compound; case; functional; d_Ge–Zn (4 nearest Zn) [Å]; Ge–Zn bond-stretching stiffness for each of the 4 Zn atoms closest to Ge [eV/Å²]
zinc telluride; Ge_{Te}, net charge -2 e; DFT-r2SCAN; 2.36; 7.3